Computed values

ordered Ta$_{0.5}$Nb$_{0.5}$WSi$_{4}$ [Cmm2], (010) surface plane, 12.0 Å film
functional: DFT-PBEsol
mean distance to the nearest neighbour: 2.546 Å
distance between the film's outermost nuclei: 10.37 Å
shortest distance between two atoms: 2.494 Å

Hf$_{2}$TiSe$_{6}$ [C2/m]
functional: r2SCAN+D3(BJ)
mean spacing of the layers: 6.148 Å